| Compound | Case | Method | Remark | Result |
|---|---|---|---|---|
| (0001)-oriented β-Si3N4 covered by NH2 and NH species at respective areal densities of 6.0 and 6.0 per nm² | etch step (*N)2(*NH)Si(CH3) + HCl(g) → (*N)2(*NH)SiCl + CH4(g) (HCl replacing CH3), supercell cross-section 1.50 nm² | transition-state theory on HSE06-D3(BJ)//r2SCAN+rVV10 with a CCSD(T) cluster correction | r2SCAN+rVV10 missed its lab check on barriers; a higher saddle may lie on the way; the saddle may be that of another motion; this method's largest rise lies between other states | log base 10 of the number of barrier crossings per second per open site from the gas at 250 °C and 1 Torr -8.8; log base 10 of the number of barrier crossings per second per open site from the gas at 600 °C and 1 Torr -3.7 |
| amorphous SiO2 with 4.1 F/nm² | ligand transfer F* + B(CH3)3 → CH3* + BF(CH3)2, which hands CH3 to a top Si atom (originally bonded to 3 O and 1 F), 1.45 nm^2 surface supercell | transition-state theory on ωB97M-V//r2SCAN+rVV10 with a CCSD(T) cluster correction | r2SCAN+rVV10 missed its lab check on barriers; one patch of a glass that a learned potential made; the surface is metastable, as it has a lower form | log10 of the rate in s⁻¹ at which a free site reacts over the barrier with the gas at 1 Torr, 150 °C -21.3; log10 of the rate in s⁻¹ at which a free site reacts over the barrier with the gas at 1 Torr, 250 °C -17.2; log10 of the rate in s⁻¹ at which a free site reacts over the barrier with the gas at 1 Torr, 350 °C -14.5; log10 of the unimolecular rate constant in s⁻¹ at 150 °C, adsorbed state to transition state -14.6; log10 of the unimolecular rate constant in s⁻¹ at 250 °C, adsorbed state to transition state -9.6; log10 of the unimolecular rate constant in s⁻¹ at 350 °C, adsorbed state to transition state -6.3 |